First-principles data

Calculations on an O atom (bonded to 1 Ga and 3 Zn; 2.08 Å from the defect) at interstitial H (charge -1; as a hydroxyl; nearest metals Ga at 2.4 Å, Ga at 2.5 Å, Zn at 2.5 Å, Ga at 2.8 Å and In at 2.8 Å) in a-InGaZnO4 (cooling rate 3 K/ps) with HSE06 on r2SCAN geometries (remark: such values missed their lab check; a learned potential made the glass; the structure isn't a minimum in HSE06; metals trap two of the electrons, and in HSE06 such forms are almost never as stable as charge +1; includes a lasting rearrangement of the glass) yield a ¹⁷O QCC (C_Q) of -2.70 MHz.
Calculations on an O atom (bonded to 3 In and 1 Zn; 3.98 Å from the defect) at an O vacancy holding two H (charge +2; as one H on metal and a hydroxyl; the missing O was bonded to 3 In and 1 Zn; nearest metals Zn at 1.9 Å, In at 2.2 Å, In at 2.2 Å, In at 2.7 Å and Zn at 3.3 Å) in amorphous ternary oxide containing indium and zinc in a mole ratio of 1 to 1 with DFT-r2SCAN (remark: such values missed their lab check; a learned potential made the glass; the structure isn't a minimum in HSE06) yield a ¹⁷O QCC (C_Q) of -2.34 MHz and an EFG asymmetry parameter η of 0.45.
With HSE06 on r2SCAN geometries, we obtain for an O atom (bonded to 2 Ga and 1 Zn; 3.29 Å from the defect) at interstitial H (charge +1; as a hydroxyl; nearest metals Zn at 2.4 Å, Zn at 2.5 Å, Ga at 2.6 Å, Zn at 2.7 Å and In at 2.7 Å) in non-crystalline In–Ga–Zn oxide with [In]:[Ga]:[Zn] = 1:3:2 (remark: such values missed their lab check; a learned potential made the glass; the sign means little, as η is near 1) a ¹⁷O QCC (C_Q) of -5.25 MHz.
Calculations on an O atom (bonded to 3 In and 1 Zn; 3.80 Å from the defect) at an O vacancy holding one H (charge +1; as H on metal; the missing O was bonded to 3 In and 1 Zn; nearest metals Zn at 1.9 Å, In at 2.1 Å, In at 2.2 Å, In at 2.4 Å and In at 3.6 Å) in amorphous In-Ga-Zn oxide (In:Ga:Zn = 4:1:1) with LAK on r2SCAN geometries (remark: such values missed their lab check; a learned potential made the glass) yield a ¹⁷O QCC (C_Q) of -2.53 MHz.
Calculations on an O atom (bonded to 4 Zn; 3.52 Å from the defect) at interstitial H (charge +1; as a hydroxyl; nearest metals Zn at 2.3 Å, Zn at 2.4 Å, Zn at 2.4 Å, Zn at 2.6 Å and Zn at 2.6 Å) in amorphous ternary oxide containing indium and zinc in a mole ratio of 1 to 3 with DFT-r2SCAN (remark: such values missed their lab check; a learned potential made the glass; the sign means little, as η is near 1) yield a ¹⁷O QCC (C_Q) of -1.51 MHz and an EFG asymmetry parameter η of 0.91.
Calculations on an O atom (bonded to 1 In and 3 Zn; 2.84 Å from the defect) at interstitial H (charge -1; as a hydroxyl; nearest metals In at 2.6 Å, In at 2.6 Å, Zn at 2.7 Å, Zn at 2.8 Å and Zn at 3.0 Å) in non-crystalline In–Ga–Zn oxide with [In]:[Ga]:[Zn] = 2:1:2 with LAK on r2SCAN geometries (remark: such values missed their lab check; a learned potential made the glass; it may ionize in a larger cell; metals trap two of the electrons, and in HSE06 such forms are almost never as stable as charge +1; includes a lasting rearrangement of the glass) yield a ¹⁷O QCC (C_Q) of -2.85 MHz.
Calculations on an O atom (bonded to 2 In and 1 Ga at 1.83 to 2.16 Å) in non-crystalline In–Ga–Zn oxide with [In]:[Ga]:[Zn] = 2:1:1 (undefected host, quenched structure no. 7) with HSE06 on r2SCAN geometries (remark: such values missed their lab check; a learned potential made the glass) yield a ¹⁷O QCC (C_Q) of 5.57 MHz.
With DFT-r2SCAN, we obtain for an O atom (bonded to 2 In and 1 Ga at 1.83 to 2.14 Å) in non-crystalline In–Ga–Zn oxide with [In]:[Ga]:[Zn] = 3:1:2 (undefected host, quenched structure no. 5) (remark: such values missed their lab check; a learned potential made the glass) a ¹⁷O QCC (C_Q) of 4.75 MHz and an EFG asymmetry parameter η of 0.76.